According to HSE06, the manganese–vacancy complex (Mn_Ga–V_N) in wurtzite GaN (charge +1, spin 2, about Cs symmetry, nucleus: Ga with 4 N at 1.93 to 1.95 Å, 3.23 Å from the atom with the most spin, mean of 2 alike) (remark: the isotropic part lacks core polarization) has a smallest-magnitude principal value of the ⁶⁹Ga hyperfine tensor of 14.4 MHz, an intermediate-magnitude principal value of the ⁶⁹Ga hyperfine tensor of 15.2 MHz and a principal value of A(⁶⁹Ga) with the greatest magnitude of 18.6 MHz.
According to transition-state theory on rev-vdW-DF2//r2SCAN+rVV10, the reaction O-H* + SiCl4 → O-SiCl3* + HCl (first ligand exchange) on non-crystalline InGaZnO4 bearing 6.9 surface OH groups per nm² (calculated in a cell of 1.16 square nanometers) (remark: r2SCAN+rVV10 missed its lab check on barriers; a higher saddle may lie on the way; one patch of a glass that a learned potential made) has a base-10 log of the elementary-step rate constant, in s⁻¹, from the adsorbed initial state at 300 °C of 8.7 and a base-10 log of the elementary-step rate constant, in s⁻¹, from the adsorbed initial state at 400 °C of 9.5.
At the HSE06 on r2SCAN geometries level, an H atom (of a hydroxyl; nearest O at 0.991 and 1.83 Å; its O has Ga at 1.89 Å (which has 4 O), Ga at 1.90 Å (4 O)) at interstitial H (charge +1; as a hydroxyl; nearest metals Ga at 2.4 Å, Ga at 2.5 Å, Ga at 2.7 Å, Ga at 3.1 Å and Ga at 3.4 Å) in amorphous Ga-Zn oxide (Ga:Zn = 5:1) (remark: such values missed their lab check, which had only other elements; a learned potential made the glass; includes a lasting rearrangement of the glass) shows a ²H C_Q of 0.221 MHz and a quadrupolar asymmetry parameter ηQ of 0.08.
According to r2SCAN on r2SCAN+rVV10 geometries, a C atom (in C4H13N2OZr; bonded to 3 H and N; one of 4 alike) of the adsorbed product of the step O-Zr(NMe2)3* + H2O → O-Zr(NMe2)2(OH)* + HNMe2 (earlier: Zr(NMe2)4 binds at O-H and loses NMe2 as HNMe2) on hydroxylated hexagonal La2O3(0001) surface at a coverage of 10.0 OH nm⁻² (θ = 0.83 nm⁻²) (remark: one of several forms of this termination; the surface is metastable, as it has a lower form; the product may have lower forms; a little less sure, as it converged slowly) has a Bader charge of C with the core hole (hole charge included) of -0.74 e and a core-hole-induced increase in the adsorbate's Bader electron count (overestimates CT) of 0.14.
At the ωB97M-V/C-PCM//B3LYP-D4 level, aqueous-phase acidic hydrolysis of the silicon–nitrogen bond by H3O⁺ in silicon nitride modeled as the Si(NHSiH3)(OH)2-NHSiH3 cluster (3 additional explicit water molecules, 1 M etchant, associative mechanism) (remark: this method missed its lab check; in ωB97M-V/SMD it lies below a neighboring minimum, so is no barrier from that side) shows a G(TS2) − G(separated reactants) for H transfer at 25 °C of 32.2 kJ mol⁻¹.
At the level of a mean-field microkinetic model on optB88-vdW//rev-vdW-DF2 (worse than guessing on published processes), two-step thermal ALD of TiSi2 (TiF4 → SiH2Cl2) on the Si-terminated (021) face of C49-TiSi2 (axis convention a < c < b) (doses: 10 Pa for 2 s then 100 Pa for 10 s, with 5 s purges) (remark: this model missed its lab check; some by-products' volatility is assumed; saturation is unsure, as dense layers rebuild the surface; a dose's limit may be the assumed depth at some temperatures; near this end, the outcome rests on a by-product's vapour pressure, which is very unsure) shows a T_max of the ALD window (temperature scan from 50 to 400 °C) of 350 °C.
According to transition-state theory on r2SCAN+rVV10, the reaction SiH4 → SiH3* + H* (dissociative adsorption) on bare α-Al2O3(0001) (calculated in a cell of 1.37 square nanometers) (remark: this method missed its lab check on barriers; other bonds change too) has a base-10 log of the elementary-step rate constant, in s⁻¹, from the adsorbed initial state at 300 °C of 8.9 and a base-10 log of the elementary-step rate constant, in s⁻¹, from the adsorbed initial state at 400 °C of 9.3.
According to LAK on r2SCAN geometries, an O atom (bonded to 3 In at 2.07 to 2.14 Å) in amorphous phase of In-Ga-Zn-O with 10:1:1 cation stoichiometry (quenched, defect-free, sample ID 7) (remark: such values missed their lab check; a learned potential made the glass) has a ¹⁷O quadrupole coupling constant (C_Q) of 4.04 MHz.